* Pd2YAl (P4/mmm, #123): DFT-HSE06 lowest zone-centre optic mode frequency (negative when imaginary) 84.51 cm^-1
* ZnNiAuSr (R3m, #160): DFT-PBEsol enthalpy of formation -0.29 eV atom⁻¹
* RbSi (P3m1, #156): r2SCAN+D3(BJ) electronic DOS in a window of about ±0.2 eV centered on the Fermi energy 0.333 states/eV per atom
* ZnNa2SiTe4 (I-4, #82): DFT-HSE06 cell volume per atom 33.2 Å3/atom